rhombohedral Ta<sub>2</sub>Nb<sub>2</sub>TiC<sub>5</sub> in R3m, rhombohedral by HSE06 → density of states within about 0.4 eV of the Fermi level 0.271 states/eV per atom
Hf5VC2N4 in P3m1, neutral N vacancy (site 3 of 4), 48-atom cell by r2SCAN+D3(BJ)-ATM (remark: doubtful: the cells may differ in a second way, such as a distortion that only some of them made, so their differences needn't come from the stated change) → density of states within about 0.4 eV of the Fermi level 0.291 states/eV per atom
4H-niobium diselenide in P-6m2, hexagonal, tellurium-on-selenium substitution (site 1 of 4), 12.5% Te substitution by GFN1-xTB (tight binding) → density of states within about 0.4 eV of the Fermi level 1.153 states/eV per atom
rhombohedral Mn<sub>2</sub>CrGeS<sub>6</sub> in R3, rhombohedral, neutral interstitial germanium, 30-atom host supercell by optB88-vdW → density of states within about 0.4 eV of the Fermi level 0.565 states/eV per atom, spin polarisation near the Fermi level -56.25 %, net spin moment of the cell 16.01 μB, largest spin moment on one atom 2.500 μB
tetragonal MgSc<sub>2</sub>Ni in P4/mmm, tetragonal by GAM → density of states within about 0.4 eV of the Fermi level 0.899 states/eV per atom
triclinic Sr<sub>3</sub>PdGa<sub>3</sub> in P-1, triclinic, neutral gallium vacancy defect (next to 2 Ga), 28-atom host supercell by r2SCAN → density of states within about 0.4 eV of the Fermi level 0.662 states/eV per atom
SrAg2GeSi in I4mm, Al substituting for Si, 1 in 5 by BEEF-vdW → density of states within about 0.4 eV of the Fermi level 0.346 states/eV per atom
Y3Al2 in P4/mbm, neutral Y vacancy (4-fold site), 30-atom cell by vdW-DF2 → density of states within about 0.4 eV of the Fermi level 1.218 states/eV per atom
NbWRu2Co4 in P4mm, No. 99 by rMS-RPBEl → density of states within about 0.4 eV of the Fermi level 0.744 states/eV per atom
hexagonal Au<sub>6</sub>AgSn in P-6m2, hexagonal by r2SCAN → density of states within about 0.4 eV of the Fermi level 0.265 states/eV per atom
Ga2Al3 in R-3m, neutral Al vacancy (next to 6 Al and 6 Ga), 65-atom cell by r2SCAN → density of states within about 0.4 eV of the Fermi level 0.357 states/eV per atom
monoclinic BaRh<sub>2</sub>Si<sub>2</sub> in P2<sub>1</sub>/c, monoclinic by PBEsol → density of states within about 0.4 eV of the Fermi level 0.335 states/eV per atom
trigonal TaW<sub>3</sub>S<sub>2</sub>Se<sub>6</sub> in P3m1, trigonal, neutral tantalum antisite on the tungsten site (site 2 of 3), 36-atom host supercell by HSE06+D3(BJ) → density of states within about 0.4 eV of the Fermi level 0.229 states/eV per atom
orthorhombic NbCoAl in Amm2, orthorhombic, neutral cobalt antisite on the aluminum site (next to 4 Al, 2 Co and 6 Nb), 36-atom host supercell by PBEsol → density of states within about 0.4 eV of the Fermi level 1.076 states/eV per atom
tetragonal FeAl<sub>2</sub>B<sub>2</sub> in P4/mbm, tetragonal, neutral interstitial boron, 40-atom host supercell by HSEsol → density of states within about 0.4 eV of the Fermi level 0.140 states/eV per atom, spin polarisation near the Fermi level -7.08 %, net spin moment of the cell 6.75 μB, largest spin moment on one atom 1.438 μB
orthorhombic Y<sub>2</sub>PtSi in Amm2, orthorhombic, neutral platinum vacancy defect, 24-atom host supercell by r2SCAN → density of states within about 0.4 eV of the Fermi level 0.531 states/eV per atom
TaSn3Te5SSe2 in Pm by LDA → density of states within about 0.4 eV of the Fermi level 0.441 states/eV per atom
Ti3Cu4Al in Pmm2, Pd substituting for Cu (site 3 of 3), 1 in 16 by HSE12s → density of states within about 0.4 eV of the Fermi level 0.461 states/eV per atom
MgHf2Pd9 in P4/mmm, neutral Mg-on-Hf antisite, 24-atom cell by r2SCAN → density of states within about 0.4 eV of the Fermi level 0.647 states/eV per atom
Zr3Ti3Sn2 in Pm by PBEsol → density of states within about 0.4 eV of the Fermi level 1.041 states/eV per atom, energy of mixing from Ti3Sn and Zr3Sn in the Pmmn structure 33.08 meV/atom
Cu7Al in Fm-3m, neutral Al vacancy, 32-atom cell by r2SCAN → density of states within about 0.4 eV of the Fermi level 0.292 states/eV per atom
tetragonal SrCa<sub>2</sub>Au in P4mm, tetragonal, neutral strontium antisite on the calcium site (next to 4 Au, 8 Ca and 1 Sr), 32-atom host supercell by LDA → density of states within about 0.4 eV of the Fermi level 0.835 states/eV per atom
Hf2TaSe3Te3 in P3m1 by HSEsol → density of states within about 0.4 eV of the Fermi level 0.290 states/eV per atom
monoclinic Sr<sub>3</sub>Ag<sub>11</sub> in C2/m, monoclinic by optPBE-vdW → density of states within about 0.4 eV of the Fermi level 0.334 states/eV per atom